Computed values

Cs3Au3Sb2 in R-3m by r2SCAN => net magnetic moment μ 0.00 μ_B/atom
Na₂Mn(SO₄)F₂ in #63 by r2SCAN (remark: the magnetic order is undecided) => net magnetic moment μ 0.00 μ_B/atom
LiRhTe₄ in #14 by r2SCAN => net magnetic moment μ 0.00 μ_B/atom
Ba2H3I in P-3m1 by HSE06 => net magnetic moment μ 0.00 μ_B/atom